Compound & Case & Functional & On-site force constant (stiffest axis, with all other atoms held) [eV/Å²] & On-site force constant (middle axis, with all other atoms held) [eV/Å²] & On-site force constant (softest axis, with all other atoms held) [eV/Å²] \\
\hline
low quartz (silicon dioxide) & complex of N at the O position and C at the O position, charge +1, C1 symmetry, atom: the defect's C, with 1 N and 2 Si as neighbours & DFT-r2SCAN & 51.9 & 27.8 & 13.1 \\